{"formula": "monoclinic HfB2O5", "sg": "P21/c", "xc": "HSE06 hybrid DFT", "computed smallest direct gap [eV]": 6.44, "computed Eg (with SOC) [eV]": 6.30, "ρ [g/cm^3]": 6.87, "decomposition energy (negative if stable) [meV atom⁻¹]": -19}
{"formula": "In2GeTe", "sg": "I-42d", "xc": "HSE06+D3", "computed smallest direct gap [eV]": 0.65, "computed Eg (with SOC) [eV]": 0.47, "ρ [g/cm^3]": 5.71, "decomposition energy (negative if stable) [meV atom⁻¹]": 47}
{"formula": "triclinic La4Ag3AuTe8", "sg": "P1", "xc": "HSE06 hybrid DFT", "computed smallest direct gap [eV]": 1.16}
{"formula": "monoclinic CuWMoO7", "sg": "C2", "xc": "HSE06 hybrid DFT", "computed smallest direct gap [eV]": 2.97}
{"formula": "orthorhombic Cs2Cd2ZnSnSb4", "sg": "C222", "xc": "HSE06 hybrid DFT", "computed smallest direct gap [eV]": 0.46, "computed Eg (with SOC) [eV]": 0.33, "ρ [g/cm^3]": 4.96, "decomposition energy (negative if stable) [meV atom⁻¹]": 79}
{"formula": "RbNb3O8", "sg": "P21/m", "xc": "HSE06 hybrid DFT", "computed smallest direct gap [eV]": 4.88, "computed Eg (with SOC) [eV]": 4.86, "ρ [g/cm^3]": 3.95, "decomposition energy (negative if stable) [meV atom⁻¹]": 58}
{"formula": "trigonal Li2Mg4Si2Te", "sg": "P-3m1", "xc": "HSE06+D3", "computed smallest direct gap [eV]": 1.96, "ρ [g/cm^3]": 2.67, "decomposition energy (negative if stable) [meV atom⁻¹]": 39}
{"formula": "rhombohedral CoBO3", "sg": "R-3c", "xc": "r2SCAN+U+rVV10", "computed smallest direct gap [eV]": 1.94}